Calculated properties

Within r²SCAN with half a core hole, an O atom (neighbours In at 2.15 Å (which has 5 O), In at 2.19 Å (5 O), In at 2.23 Å (5 O), In at 2.62 Å (5 O); 1.94 Å from the defect) at an O vacancy (charge 0; the missing O was bonded to 4 In; nearest metals In at 2.0 Å, In at 2.1 Å, In at 2.3 Å, In at 2.4 Å and In at 3.5 Å) in amorphous In-Zn oxide (In:Zn = 5:1) (1 eV broadening, energy scale calibrated to ZnO's measured peak) (remark: such values missed their lab check; a learned potential made the glass; it may ionize in a larger cell) is found to have an onset of the O K-edge absorption (where the cross-section reaches 0.25 Mb) of 530.62 eV, a centroid of the O K-edge absorption (over 528 to 548 eV) of 537.58 eV, a peak energy of the O K-edge absorption (1st of 2 peaks) of 533.0 eV and a peak energy of the O K-edge absorption (2nd of 2 peaks) of 537.8 eV.

Si on Al's site next to Y on Al's site in alpha-Al2O3 (R-3c) (charge 0, spin 1/2, about C3 symmetry, nucleus: Si with 3 O at 1.71 Å, part of the defect and with the most spin) was studied in HSE06 (remark: this charge is never the stable one; the isotropic part lacks core polarization), where its isotropic ²⁹Si hyperfine coupling a equals -1873 MHz and its axial ²⁹Si hyperfine coupling b (A∥ = a + 2b) equals -50.1 MHz.

Within r²SCAN+rVV10, the reaction Zr-O + H2 → Zr-H + H-O of one molecule with one Zr-O bond in amorphous Zr2Al2O7 (mean over 3 typical bonds) (remark: barely checked against measurements; a learned potential made the glass; probably about 0.2 eV too low, to judge by coupled cluster on molecules; the search is unsure in glasses with a metal; at some sites the attacked bond doesn't fully break; at some sites a higher saddle may lie on the way) is found to have a transition-state energy (relative to the free gas and the empty glass) of 2.38 eV.

Within HSE06, an O vacancy with added 2 H near the interface of amorphous HfO2 on amorphous InGa3Zn2O8 (0.7 Å into the amorphous InGa3Zn2O8 from interface 1) (remark: one site in one model; a nearby site is lower; a lower state of another sort isn't counted; a lower structure may be missing; the passivant doesn't stay bonded at the defect; includes a wider rearrangement of the stack; not checked against measurements) is found to have a binding energy (positive if bound) relative to 2 separate atoms of interstitial H 4.9 Å into the amorphous InGa3Zn2O8 (Fermi level at the VBM of amorphous InGa3Zn2O8) of -0.26 eV, a binding energy (positive if bound) relative to 2 separate atoms of interstitial H 4.9 Å into the amorphous InGa3Zn2O8 (Fermi level at mid-gap of amorphous InGa3Zn2O8) of -0.26 eV and a binding energy (positive if bound) relative to 2 separate atoms of interstitial H 4.9 Å into the amorphous InGa3Zn2O8 (Fermi level at the CBM of amorphous InGa3Zn2O8) of -0.26 eV.

Within PBEsol, La-doped tetragonal (P42/nmc) HfO₂ with La on 6.25% of cation sites and compensating vacancies on 1.56% of O sites (clamped to the polar phase's (111) plane at +2% biaxial strain, in its own lowest orientation, one quasi-random Hf30La2O63 cell) (remark: the same calculation in r2SCAN+rVV10 missed its lab check; the tetragonal cell is distorted, and is tetragonal only on average) is found to have an energy relative to the polar Pca21 film of 7.9 meV per formula unit.

Within r²SCAN molecular dynamics, the recoil ejection of GaF from the surface of rearranged form of fluorinated β-Ga2O3(010), with terminal F and bridging F (kick along the outward normal to the group GaF as a whole with ligands that it shared with its neighbours, which has 2 Ga-O, 3 Ga-F and 1 F-Ga bonds to the surface and whose Ga lies 1.57 Å below the highest atom, 1.37 nm² cell at 0 K) (remark: not checked against measurements) is found to have an outward kinetic energy left to the GaF4 once it has escaped (estimated after a recoil of 14.49 eV) of 0.12 eV and an outward kinetic energy left to the GaF4 once it has escaped (estimated after a recoil of 15.29 eV) of 0.76 eV.

a 6-atom Re cluster on bare CoSi₂(111), ending in a Si-Co-Si trilayer was studied in r²SCAN+rVV10 (remark: this method missed its lab check; reactions weren't searched for, so a lower one may exist), where its energy of a form that breaks surface bonds, relative to the lowest intact form equals -1.06 eV.

An O atom (bonded to 1 In, 1 Ga and 2 Zn; 3.13 Å from the defect) at an O vacancy holding two H (charge +2; as one H on metal and a hydroxyl; the missing O was bonded to 3 In and 1 Zn; nearest metals In at 2.0 Å, Zn at 2.3 Å, In at 2.4 Å, In at 2.8 Å and Zn at 2.8 Å) in a-InGaZnO (In:Ga:Zn = 2:1:3) was studied in LAK on r²SCAN geometries (remark: such values missed their lab check; a learned potential made the glass), where its quadrupole coupling C_Q of ¹⁷O equals 2.35 MHz.

An In atom (bonded to 5 O; to 6 O without the defect; 2.66 Å from the defect) at an O vacancy (charge 0; the missing O was bonded to 3 In and 1 Ga; nearest metals In at 1.7 Å, In at 2.0 Å, Ga at 2.4 Å, In at 2.7 Å and In at 3.6 Å) in a-In-Ga-O (cation ratio In:Ga = 3:1) was studied in r2SCAN (remark: such values missed their lab check, which had only other elements; a learned potential made the glass), where its quadrupole coupling C_Q of ¹¹⁵In equals 216 MHz and its field-gradient asymmetry η equals 0.70.

Within r²SCAN+rVV10, a free-standing (010) film of 6 cation layers cut from polar orthorhombic (Pca21) HfO2 (polar axis c, at -1.5% biaxial strain, bare) (remark: not checked against measurements; it may have no barrier to the lower form; only metastable) is found to have a surface stress along the cell's 4.96 Å edge (positive if tensile) of 3.86 N/m, a surface stress perpendicular to the cell's 4.96 Å edge (positive if tensile) of 4.62 N/m and a magnitude of the shear surface stress along the cell's 4.96 Å edge of 0.02 N/m.

a gallium dangling bond back-bonded to three arsenic atoms near the interface of HfO₂ with the (110) surface of GaAs (1.0 Å into the GaAs from interface 1, the upper (110) face of GaAs against HfO2, total charge +1, reaction: Ga-H → bare Ga + H in a nearby bond) was studied in HISS (remark: one path at one site in one model; the bonds that change differ from those named; not checked against measurements), where its reverse barrier equals 0.28 eV.

Within rev-vdW-DF2, Rh substituted for one Si atom 0.3 Å below the Si-terminated C49-TiSi₂(021) surface (axes a < c < b) (remark: this method missed its lab check on pure metals; the real surface would probably be partly covered by its own adatoms) is found to have a substitution energy (Rh taken from solid Rh, Si returned to solid Si) of -0.07 eV and a segregation energy (from the like site 5.1 Å deep, negative if this site is favored) of -0.13 eV.

The V_N–I complex in hexagonal tantalum mononitride (TaN) (#189) (I next to 5 Ta and 6 N, including the vacancy's formation, I taken from I2 gas, removed N referred to the pure element) was studied in r²SCAN+rVV10 on rescaled r²SCAN geometries (remark: not checked against measurements; the small cell strains the trapped impurity, raising its energy), where its solution energy (without zero-point energy) equals 12.95 eV and its solution energy (with zero-point energy from r2SCAN) equals 12.99 eV.

a bilayer of PtSSe (Se-Pt-S from the bottom) on GaS with its upper layer shifted 5/12 of the cell's long diagonal from AbbA AbC stacking (sites lettered from the bottom, anions in capitals, strained to a common lattice, AbbA BcA is at 1/3) was studied in r²SCAN+rVV10 (remark: not checked against measurements), where its energy relative to AbbA BcA stacking equals 7.17 meV per unit cell, its interlayer spacing between the facing atomic planes equals 3.281 Å and its electrostatic potential step (vacuum above minus below) equals -846.0 mV.

Within HSE06, H_i near the Si₃N₄/GaN(11̄00) interface (2.2 Å into the GaN from interface 2, bonded to 1 N at charge +1, bonded to 3 Ga at charge -1) (remark: one site in one model; its rebonding leaves an atom further out short of a bond) is found to have a net spin moment (charge state +1) of 0.00 μB, a length of the H atom's shortest bond, to N (charge state +1) of 1.021 Å and an intrinsic atomic orbital (IAO) charge of the H atom (charge state +1) of 0.28 e.

Within rev-vdW-DF2//r²SCAN+rVV10, the etch step (*O)SiF3 + HCOOH(g) → *OH + SiF3(OCHO)(g) (HCOOH breaking the last Si-O back bond; once the site has reacted with 2 HF) on α-cristobalite SiO₂(101) at a single-silanol coverage of 4.9 groups/nm² (1.63 nm² cell) (remark: r2SCAN+rVV10 missed its lab check on barriers; a higher saddle may lie on the way; the saddle covers only a later part of the step; the saddle covers only part of the step; the saddle may be that of another motion) is found to have a reverse barrier (from the adsorbed products) of 0.49 eV.

Within PBEsol + harmonic transition-state theory on rescaled r²SCAN geometries and vibrations, N migration by the interstitial mechanism in TiB2 (P6/mmm) (in the fastest direction, along [001]) (remark: not checked against measurements; one hop wasn't confirmed by a DFT saddle, so a barrier may be higher; most of the impurity would be trapped at vacancies, so a measured diffusivity would be lower; reaching this path from the most stable site may cost more) is found to have a log10 of the diffusivity in m²/s (100 °C) of -13.5, a log10 of the diffusivity in m²/s (400 °C) of -10.6, a log10 of the diffusivity in m²/s (800 °C) of -9.3, an activation energy of diffusion (Arrhenius slope at 400 °C) of 0.53 eV and a log10 of the diffusion prefactor D0 in m²/s (400 °C) of -6.7.

the gas-phase ion-pair formation e⁻ + TiCl₄·C4H8O → TiCl₄⁻ + C4H8O⁺ + e⁻ (thf: tetrahydrofuran) was studied in ωB97M-V//ωB97X-D3(BJ) (remark: not checked against measurements), where its thermochemical threshold energy at 0 K equals 6.73 eV.

Within r²SCAN with HSE06 band edges, interstitial Fe in rutile MgF2 (P42/mnm) (in the growth that favours it most, with chemical potentials relative to the elements of 0 eV for Fe) (remark: a lower state may be missing; the guest may have taken a host atom's site; not checked against measurements) is found to have a formation energy with Fermi level at valence band top (charge -1) of 15.51 eV.

Within r2SCAN, Y_Nb substitutional defect in amorphous Ni₆₀Nb₄₀ (mean over sites) (remark: a learned potential made the glass) is found to have a Bader charge of Y of 1.48 e, a Bader volume of Y of 13.7 Å³, a magnetic moment of Y of 0 μB and a distance from Y to its nearest atom of 2.68 Å.

Within PBEsol ΔSCF on HSE06 geometries, an O atom (bonded to 3 Hf at 2.04 to 2.07 Å; 2.6 Å from the defect's centre; 3.6 Å into the amorphous HfO2 from the interface) at an O vacancy (charge 0; 5.3 Å into the amorphous HfO2 from the interface) in a stack of HfO₂ on (001) silicon (remark: atoms' shifts narrowly missed their lab check; one small model of the interface) is found to have a core-level O 1s binding-energy shift (relative to the same atom without the defect) of 0.07 eV, an initial-state part of the O 1s shift (relative to the same atom without the defect) of 0.14 eV and a final-state (screening) part of the O 1s shift (relative to the same atom without the defect) of -0.07 eV.

Within HSE06, a complex of tin on the indium site and zinc on the indium site in bixbyite indium(III) oxide (#206) (charge +1, spin 1/2, on the In site with 6 O at a mean 2.19 Å and the In site with 6 O at a mean 2.19 Å, about C1 symmetry, nucleus: In with 6 O at 2.15 to 2.27 Å, 2.27 Å from the atom with the most spin) (remark: a lower, rearranged state exists; the isotropic part lacks core polarization) is found to have an isotropic ¹¹⁵In hyperfine coupling a of -57.5 MHz and an axial ¹¹⁵In hyperfine coupling b (A∥ = a + 2b) of -1.87 MHz.

Within ωB97X-D3(BJ), the transition state of the gas-phase reaction Hf(MeCp)2(CH3)2 + SiH3OSiOSiH3 → Hf(Si(CH3)(OSiH3)2)(MeCp)2(CH3) (singlet path; second reactant: a molecular model of a twofold Si, which is a silylene; surface modeled: silica) is found to have a Hf-C distance (breaking bond) of 2.29 Å, a Hf-C Mayer bond order (breaking bond) of 0.97, a Hf-Si distance (forming bond) of 3.52 Å, a Hf-Si Mayer bond order (forming bond) of 0.23, a Si-C distance (forming bond) of 2.85 Å and a Si-C Mayer bond order (forming bond) of 0.14.

The band of the rock of NH2 bonded to Al (2 modes per cell) at the reacting site before the step N-H* + Hf(NEtMe)4 → N-Hf(NEtMe)3* + HNEtMe on NH₂/H-terminated AlN(101̄0) (one NH₂ on each surface Al, one H on each surface N) (0.9 nm² cell) was studied in PBEsol (remark: not checked against measurements; less sure, as it couples to atoms that were held), where its infrared intensity (per cell, field normal to the surface) equals 0.6 km/mol.

An In atom (bonded to 6 O; 3.50 Å from the defect) at an O vacancy holding two H (charge 0; as two H on metals; the missing O was bonded to 4 In; nearest metals In at 1.9 Å, In at 2.1 Å, In at 2.4 Å, In at 2.6 Å and In at 3.4 Å) in amorphous In-Zn oxide (In:Zn = 2:1) was studied in r2SCAN (remark: such values missed their lab check, which had only other elements; a learned potential made the glass; the sign means little, as η is near 1), where its quadrupole coupling C_Q of ¹¹⁵In equals 263 MHz and its field-gradient asymmetry η equals 0.94.

The reaction Ge-O + HBr → Ge-Br + H-O of one molecule with one Ge-O bond in GeO₂ with an amorphous structure (at one 1.75 Å bond picked as typical, with the attacked Ge bonded to 4 O, and the leaving O to 2 Ge at an angle of 135° to the bond) was studied in transition-state theory on r²SCAN+rVV10 (remark: not checked against measurements; a learned potential made the glass; other bonds change too; the highest of 2 saddles; rough, as the saddle's unstable mode wasn't resolved; the attacked bond doesn't fully break; no tunnelling or back reaction), where its log10 of the prefactor in s⁻¹ (including the zero-point term, 900 °C) equals 10.3.

Within r²SCAN+rVV10, the etch step (*Si)3SiCl + HF(g) → (*Si)2SiClF + *SiH (HF breaking the Si-Si back bond) on H/Si(111) at a coverage of one H on every top-layer Si atom (1.15 nm² cell) (remark: its k-points omit Γ, so the gap may be too wide) is found to have a highest occupied level of the slab (before the step, relative to vacuum) of -5.25 eV and a lowest unoccupied level of the slab (before the step, relative to vacuum) of -3.83 eV.

Within r²SCAN on HSE06 geometries, La on Zr's site next to Y on Zr's site in HfZrO4 (Pc) (polar orthorhombic phase, Hf and Zr in alternate (001) planes, charge -1, spin 1/2, about C1 symmetry, nucleus: La with 8 O at 2.29 to 2.94 Å, part of the defect, 2.29 Å from the atom with the most spin) (remark: this charge is never the stable one) is found to have a net spin on the atom (in its Voronoi cell) of 0.036 electrons.

The etch step XeF2(g) → 2 F (each on 1 In) + Xe (near the surface, with no covalent bond to it) (XeF2 breaking its Xe-F bond) on clean InP(110) surface (1.47 nm² cell) was studied in RPBE//r²SCAN+rVV10 (remark: not checked against measurements), where its activation barrier (from the adsorbed state) equals -0.02 eV, its transition-state energy (relative to the separated reactants) equals -0.17 eV and its reverse barrier equals 2.78 eV.

Within HSE06 on r²SCAN+rVV10 geometries, the polar Pca2₁ phase of ZrO₂ with 6.25 cat.% Ba and compensating vacancies on 3.12% of O sites (clamped to the polar phase's (001) plane at -2% biaxial strain, in its own lowest orientation, one quasi-random Zr30Ba2O62 cell) (remark: not checked against measurements) is found to have a calculated band gap (counting any defect levels) of 5.27 eV.

Within harmonic transition-state theory on RPBE//rev-vdW-DF2, the reaction Al(CH3)2F* → Al(CH3)F* + CH3* on Pt(111) (remark: a bond is so stretched that an adsorbate may be little more than its pieces; further bonds break past the saddle) is found to have a log10 of the forward rate constant in s⁻¹ (200 °C) of 12.1, a log10 of the forward rate constant in s⁻¹ (300 °C) of 12.2, a log10 of the forward rate constant in s⁻¹ (400 °C) of 12.2 and a log10 of the backward rate constant in s⁻¹ (300 °C, per site at unit coverages) of 6.6.

the intermediate in the aqueous cleavage of the Hf-O bond of Hf(OH)3-OHf(OH)3 (a cluster model of HfO2) by F⁻ (6 further explicit waters, etchant at 1 mol/L, a path on which the metal first binds the new group; at this point: with the bond whole and a new group other than water on the metal) was studied in B3LYP-D4/C-PCM, where its Hf-O distance (bond to the leaving group) equals 2.188 Å, its Hf-F distance (new bond) equals 2.028 Å and its angle between the new bond and the bond to the leaving group equals 86 degrees.